formula & symmetry & case & method & remark & result \\
\hline
gas-phase reaction SiCl(CH3)3 + Si(NH2)(OSiH3)3 → Si(CH3)3(NHSi(OSiH3)3) + HCl & - & second reactant: a molecular model of an amino group on oxide; surface modeled: silicon oxynitride & PBE0-D3(BJ)//ωB97X-D3(BJ) & not checked against measurements & TS enthalpy at 298 K relative to separated reactants (singlet pathway, step 1 of 2) 73.2 kJ mol⁻¹ \\
diamond cubic Si & Fd-3m & C on Si's site next to interstitial Co, charge 0, C2v symmetry, local vibrational mode: the 3rd highest of 3 found about its light atoms & r2SCAN & further local modes may be missing & harmonic frequency ω 595 cm⁻¹; ω$_{harm}$ (64-site cell, 1 k-point) 592 cm⁻¹; harmonic LVM frequency (defect carbon as ¹³C instead of ¹²C) 577 cm⁻¹ \\